First-principles data

β-MnO2 (P4_2/mnm) | r2SCAN | calculated direct band gap 1.07 eV; vs expt.: band gap 0.26 eV (β)
ordered Ge0.75Si0.25O2 (P-42_1m) | r2SCAN | calculated direct band gap 2.87 eV